{"compound": "Ta4CoBe", "space_group": "P4/mcc", "system": "(210) surface, no spin", "method": "r2SCAN", "surface energy [J/m2]": 3.0}
{"compound": "(010)-oriented CoMo2B2 surface", "space_group": "Immm, #71", "system": "spin-unpolarized", "method": "r2SCAN", "surface energy [J/m2]": 3.4}
{"compound": "La12Sn5S28", "space_group": "P1", "system": "(010) surface", "method": "r2SCAN+rVV10", "remark": "may be polar", "surface energy [J/m2]": 0.8}
{"compound": "NbNi4", "space_group": "Imma", "system": "(100) surface, no spin", "method": "r2SCAN", "surface energy [J/m2]": 2.5}
{"compound": "(001)-oriented zinc tin antimonide surface", "space_group": "I-42d, #122", "method": "r2SCAN+rVV10", "surface energy [J/m2]": 0.7}
{"compound": "Mg7Tl5", "space_group": "C2/m", "system": "(311) surface", "method": "r2SCAN+rVV10", "surface energy [J/m2]": 0.6}
{"compound": "(103)-oriented GaInHgSe4 surface", "space_group": "I-4, #82", "method": "r2SCAN+rVV10", "surface energy [J/m2]": 0.6}
{"compound": "(101)-oriented SnIn2Te surface", "space_group": "P-4m2, #115", "method": "r2SCAN", "remark": "perhaps lowered by a distortion", "surface energy [J/m2]": 0.4}
{"compound": "(01-13)-oriented Sn2As2Se5 surface", "space_group": "P-3m1, #164", "method": "r2SCAN+rVV10", "surface energy [J/m2]": 0.2}
{"compound": "(013)-oriented OsMnDy surface", "space_group": "Imma, #74", "method": "r2SCAN", "surface energy [J/m2]": 1.8}
{"compound": "(151)-oriented Nb10C7 surface", "space_group": "C2/m, #12", "method": "LDA", "surface energy [J/m2]": 2.4}
{"compound": "(010)-oriented Ni7Co5 surface", "space_group": "Cmmm, #65", "method": "r2SCAN", "surface energy [J/m2]": 2.6}
{"compound": "(10-14)-oriented Bi3Sb surface", "space_group": "R3m, #160", "method": "r2SCAN+D4", "surface energy [J/m2]": 0.4}
{"compound": "ZnAl10O16", "space_group": "R3m", "system": "(11-20) surface", "method": "r2SCAN", "surface energy [J/m2]": 1.9}
{"compound": "(0001)-oriented ditungsten nitride surface", "space_group": "P63/mmc, #194", "method": "r2SCAN+rVV10", "surface energy [J/m2]": 2.9}
{"compound": "edgarbaileyite (Hg6Si2O7)", "system": "(10-1)-oriented surface", "method": "r2SCAN", "surface energy [J/m2]": 0.4}
{"compound": "(105)-oriented Sc3LiO4 surface", "space_group": "I4/mmm, #139", "method": "r2SCAN+rVV10", "surface energy [J/m2]": 1.7}
{"compound": "(10-17)-oriented As2SeS2 surface", "space_group": "R-3m, #166", "method": "r2SCAN+rVV10", "remark": "perhaps lowered by a distortion", "surface energy [J/m2]": 0.2}
{"compound": "(131)-oriented Ga3Ca2 surface", "space_group": "Fdd2, #43", "method": "r2SCAN", "surface energy [J/m2]": 0.9}
{"compound": "Cu2GeTe3", "space_group": "Imm2", "system": "(010) surface", "method": "LDA", "surface energy [J/m2]": 0.5}
{"compound": "La2NiO4", "space_group": "Cmce", "system": "(131) surface", "method": "r2SCAN+U", "surface energy [J/m2]": 1.1}
{"compound": "InV2O6", "space_group": "C2/m", "system": "(11-2) surface", "method": "r2SCAN+rVV10", "remark": "may be polar", "surface energy [J/m2]": 1.1}
{"compound": "(010)-oriented Sn4In2NiLu2 surface", "space_group": "Cmmm, #65", "system": "spin-unpolarized", "method": "r2SCAN", "surface energy [J/m2]": 0.8}
{"compound": "Rb3NbTe2Se2", "space_group": "Pnma", "system": "(011) surface", "method": "r2SCAN+rVV10", "surface energy [J/m2]": 0.3}
{"compound": "Tl2PbZrSe4", "space_group": "C2/c", "system": "(110) surface", "method": "r2SCAN", "surface energy [J/m2]": 0.3}
{"compound": "Hf3Zn4Ga4", "space_group": "Immm", "system": "(001) surface", "method": "r2SCAN", "surface energy [J/m2]": 1.4}
{"compound": "Sr2SiS4", "space_group": "P21/m", "system": "(010) surface", "method": "r2SCAN+rVV10", "surface energy [J/m2]": 0.5}
{"compound": "(001)-oriented Pd3Rb2S4 surface", "space_group": "Fddd, #70", "method": "r2SCAN", "surface energy [J/m2]": 0.1}
{"compound": "(001)-oriented CdKSb surface", "space_group": "P4/nmm, #129", "method": "r2SCAN+rVV10", "surface energy [J/m2]": 0.2}
{"compound": "SmPt4Al6", "space_group": "P-6m2", "system": "(30-31) surface", "method": "r2SCAN", "surface energy [J/m2]": 1.5}
{"compound": "(031)-oriented Cs2Te2 surface", "space_group": "Pbam, #55", "method": "r2SCAN", "surface energy [J/m2]": 0.2}
{"compound": "(11-2)-oriented Al6La4O15 surface", "space_group": "C2/c, #15", "method": "r2SCAN", "surface energy [J/m2]": 1.4}